DFT-r2SCAN run on amorphous 1:4:1 indium-gallium-zinc oxide, Ga atom (neighbours O at 1.83, 1.88 and 1.88 Å; H at 1.58 Å; nearest metal Zn at 2.99 Å; 1.58 Å from the defect) at interstitial H (charge -1; as H on metal; nearest metals Ga at 1.6 Å, Ga at 2.1 Å, In at 3.1 Å, Ga at 3.3 Å and Ga at 3.4 Å) (remark: such values missed their lab check; a learned potential made the glass; usually not the lowest form at this charge; includes a lasting rearrangement of the glass) finished: gallium-71 quadrupolar coupling C_Q = 20.8 MHz, electric-field-gradient (EFG) asymmetry η = 0.21
DFT-r2SCAN run on amorphous gallium-zinc oxide (5:1 Ga:Zn), Ga atom (bonded to 4 O; 3.82 Å from the defect) at an O vacancy with one H 4.0 Å away (charge +1; as H on metal; the missing O was bonded to 3 Ga; the metals nearest to the vacant site are Ga at 1.7 Å, Ga at 2.1 Å, Ga at 2.4 Å, Ga at 3.0 Å and Ga at 3.4 Å) (remark: such values missed their lab check; a learned potential made the glass; includes a lasting rearrangement of the glass) finished: gallium-71 quadrupolar coupling C_Q = -16.7 MHz, electric-field-gradient (EFG) asymmetry η = 0.54
HSE06 on r2SCAN geometries run on non-crystalline Ga2O3, Ga atom (neighbours O at 1.95, 2.01, 2.01, 2.02 and 2.34 Å; H at 1.54 Å; nearest metal Ga at 2.94 Å; 1.54 Å from the defect) at an O vacancy holding one H (charge -1; as H on metal; the missing O was bonded to 3 Ga; nearest metals Ga at 1.7 Å, Ga at 1.7 Å, Ga at 2.0 Å, Ga at 3.3 Å and Ga at 3.3 Å) (remark: such values missed their lab check; a learned potential made the glass; metals trap two of the electrons) finished: gallium-71 quadrupolar coupling C_Q = -30.3 MHz, electric-field-gradient (EFG) asymmetry η = 0.45
HSE06 on r2SCAN geometries run on amorphous indium-gallium oxide (1:5 In:Ga), Ga atom (bonded to 4 O; 2.66 Å from the defect) at an O vacancy holding two H (charge +2; as one H on metal and a hydroxyl; the missing O was bonded to 3 Ga; nearest metals Ga at 1.9 Å, Ga at 1.9 Å, Ga at 3.1 Å, Ga at 3.8 Å and Ga at 3.9 Å) (remark: such values missed their lab check; a learned potential made the glass) finished: gallium-71 quadrupolar coupling C_Q = 16.9 MHz
LAK on r2SCAN geometries run on amorphous indium-gallium oxide (1:2 In:Ga), Ga atom (bonded to 4 O; to 6 O without the defect; 2.18 Å from the defect) at an O vacancy with one H 3.4 Å away (charge +1; as H on metal; the missing O was bonded to 1 In and 3 Ga; the metals nearest to the vacant site are Ga at 1.8 Å, Ga at 2.0 Å, Ga at 2.2 Å, In at 2.7 Å and Ga at 3.3 Å) (remark: such values missed their lab check; a learned potential made the glass) finished: gallium-71 quadrupolar coupling C_Q = 16.7 MHz
HSE06 on r2SCAN geometries run on amorphous In-Ga-Zn oxide (In:Ga:Zn = 2:3:1), Ga atom (bonded to 4 O at 1.79 to 1.89 Å), defect-free, quenched sample 8 (remark: such values missed their lab check; a learned potential made the glass) finished: gallium-71 quadrupolar coupling C_Q = 17.2 MHz